- LiCu2Si in Fm-3m, Ag substituting for Cu, 1 in 16: r2SCAN meta-GGA DOS within ~0.4 eV of E_F 0.210 states/eV per atom
- TaGeSb in P4/nmm, (100) slab, 7.4-Å-thick slab: HSE06 hybrid DFT vacuum work function 4.45 eV
- Sn3O4 in P2_1/c, gold on the tin site (3-fold site), 1/12 substitution: HSE06 hybrid DFT calculated energy gap between occupied and unoccupied states 0.000 eV
- ZrNbW2N4 in P-6m2, (11-20) slab, 4.4-Å-thick slab: DFT (PBEsol) calculated E_g 0.00 eV
- Ir4CoAl5 in P4/mmm, (110) surface, 4.2 Å film: HSE06 hybrid DFT calculated E_g 0.00 eV
- triclinic IrTe2 in P-1, (100) surface, 9.1 Å film: HSE06 hybrid DFT (remark: doubtful: it includes the strain energy of another functional's geometry) γ_surf 0.88 J/m²
- Fe3Pt2Ni in C2/m, (100) slab, 12.8-Å-thick slab: r²SCAN+rVV10 (remark: doubtful: it includes the strain energy of another functional's geometry) γ_surf 1.89 J/m²
- Ti3FeS6 in P-31c: SCAN+rVV10 DOS within ~0.4 eV of E_F 0.468 states/eV per atom, spin polarization P close to the Fermi level -39.87 %, largest local magnetic moment (spin contribution) 3.391 μ_B
- Rb2ZrCl4Br2 in I4/m, (101) surface, 11.9 Å film: HSE12 IP 7.80 eV
- NbW4Mo in Amm2, (010) slab, 9.5-Å-thick slab: HSE06 hybrid DFT (remark: doubtful: the cells may differ in a second way, such as a distortion that only some of them made, so their differences needn't come from the stated change) DOS within ~0.2 eV of E_F 0.641 states/eV per atom
- InNiO3 in Pnma, (001) slab, 5.1-Å-thick slab: PBEsol+DMFT maximum long-time d-shell magnetic moment in the paramagnetic phase 1.001 μ_B, max. instantaneous d moment 1.376 μ_B
- SiS2, (010) film, about 12 Å thick, with Te for the outermost S: r2SCAN meta-GGA E_vac − E_CBM 3.90 eV
- RhPdZnAl in P4mm, (110) surface, 6.4 Å film: HSE06 hybrid DFT (remark: doubtful: it includes the strain energy of another functional's geometry) γ_surf 1.65 J/m²
- Ag6NiRh2Au3 in Cmmm: HSE06 hybrid DFT formation energy from the elements 0.09 eV/atom
- Y3IrO7 in Cmcm: HSE06 hybrid DFT (remark: doubtful) calculated E_g 0.79 eV
- wurtzite ZnTe in P63mc, Hg substituting for Zn, 1 in 18: DFT (PBEsol) energy of substitution 0.60 eV
- Ga8PAs7 in I-42m, Sn substituting for Ga (next to 3 As and 1 P), 1 in 16: MS-PBEl (remark: doubtful: it includes the strain energy of another functional's geometry) energy of substitution 1.41 eV
- Li2HCl in R-3m: DFT (PBEsol) incompressibility 34 GPa
- La3PtTe2, (100)-oriented film, approximately 9 Å thick, indexed in the ordered unit cell, with Se on the outermost Te sites: r2SCAN meta-GGA vacuum work function 2.72 eV
- L12 Ni3Ge, gold on the nickel site, with 4.17% gold: HISS DOS within ~0.4 eV of E_F 0.271 states/eV per atom
- Y2PTe in R-3m: MACE-MPA-0 (machine-learned potential) G_Hill 45.39 GPa, polycrystalline Young's modulus (Hill) 112.1 GPa, elastic tensor component C11 137.0 GPa, elastic tensor component C12 36.10 GPa, elastic tensor component C13 46.66 GPa, elastic tensor component C33 104.8 GPa
- WIrO4 in Cmmm, (010) slab, 13.4-Å-thick slab: DFT-LDA calculated E_g 0.00 eV
- TiPd3Zn2 in P4/mmm, (110) slab, 8.1-Å-thick slab: PET-OMat-S (machine-learned potential) γ_surf 1.42 J/m²
- Sc3CoAu2 in P4/mmm, neutral scandium-on-cobalt antisite defect, 24-atom supercell, referenced to the pure elements: HSE06 hybrid DFT (remark: doubtful: it includes the strain energy of another functional's geometry) E_f 3.01 eV
- YMn2PN in Cmcm: HSE12s net magnetic moment μ 1.52 μ_B/atom
- MoCoNi2Si5 in Imm2, (100) surface, 3.8 Å film: r2SCAN meta-GGA mean distance to the closest neighbouring atom 2.257 Å, slab thickness d between the centres of the outermost atoms 2.692 Å, smallest interatomic separation 2.191 Å
- WTiC2 in P31m: HSE06 hybrid DFT DOS within ~0.4 eV of E_F 0.299 states/eV per atom
- UPd2Ge2 in I4/mmm: r2SCAN meta-GGA (remark: not the ground state) calculated E_g 0.00 eV
- Co2NiCuAl4 in P4/mmm, neutral vacant nickel site, 32-atom supercell: BEEF-vdW (remark: doubtful) M_tot per cell 3.721 μ_B
- MgLa2Zn3Ga4 in C222, Si substituting for Ga (site 2 of 3), 1 in 12: r2SCAN meta-GGA energy of substitution 0.35 eV
- YCuAs2 in C2/m, neutral copper self-interstitial, 32-atom supercell, referenced to the pure elements: DFT (PBEsol) (remark: doubtful) E_f 0.39 eV
- Cs2Hg3Se4 in C2/m, neutral selenium-on-mercury antisite defect (next to 2 Se), 36-atom supercell: GW (G₀W₀@PBE) calculated largest gap near E_F 1.862 eV, calculated energy gap between occupied and unoccupied states 1.862 eV [experimental value: undoped Cs2Hg3Se4 (Ibam): band gap 2.6 eV]